First-principles data

At the PBEsol level, the (11-20) GaAlNP surface in #156 (7.0 Å film) shows a surface energy of 0.56 J/m².
At the PBE+D3(BJ) level, a sheet of Bi2S3 shows a hole mass (harmonic mean over directions) of 0.853 m_e.
At the LDA level, Liᵢ× in orthorhombic PdSe₂ (24-atom cell) shows a density of states within about 0.4 eV of the Fermi level of 0.579 states/eV per atom.
At the PBE+rVV10L level, a sheet of HgSiCSe in R3m (4 layers) shows a theoretical band gap of 0.00 eV.
According to PBEsol, a neutral Cd-on-Zn antisite in CdZnTe2 in P3m1 (36-atom cell, from the pure elements) (remark: doubtful) has a formation energy of -0.02 eV.
According to PBEsol, the (100) surface of MnP-type PtGe in Pnma (8.6 Å film) has a surface energy of 1.57 J/m².
According to PBEsol, Ir_Ge× in Ir₄SiGe₃ in #146 (32-atom cell) (remark: doubtful: the cell isn't fully relaxed) has a density of states within about 0.4 eV of the Fermi level of 0.387 states/eV per atom.
At the HSE03 level, the (11-20) surface of MgZnO2 in P3m1 (8.2 Å film) shows an electron affinity of 3.21 eV.
At the PBE+D3(BJ) level, the (11-20) Sn₃Ge surface in #156 (4.5 Å film, hydrogen-capped) shows a theoretical band gap of 2.24 eV.
According to PBEsol, AlInGa₆N₈ in #8 has a hole mass (harmonic mean over directions) of 0.507 m_e and an energy of mixing from InGa3N4 and AlGa3N4 in the Cm structure of 4.402 meV/atom.
According to PBE, Cd_Y in Ga₃YN₄ in #215 (1 in 4) has a net spin moment of the cell of 1 μB and a largest spin moment on one atom of 0.188 μB.
At the PBE level, SnTiSiO₆ in #1 shows a mean distance from Ti to its 4 nearest neighbours of 1.822 Å.